Computed values

Formula & System & Functional & Remark & Rh 3d5/2 binding energy (referenced to the Fermi level, calibrated to one measured line) [eV] & Rh 3d5/2 CLS relative to the substrate component [eV] \\
\hline
pristine Rh(111) & surface Rh atom (bonded to H and 9 Rh, and to Al of the adsorbate; 0.1 Å above the adsorbate-free surface's top heavy atom; one of 3 alike) beside intact adsorbed AlH3(NMe3), surface coverage 1.01 nm⁻² & PBEsol ΔSCF on r²SCAN+rVV10 geometries & its lab check passed, but had no case like this; partly dissociated, with a bond stretched by over 18% & 307.21 & -0.01 \\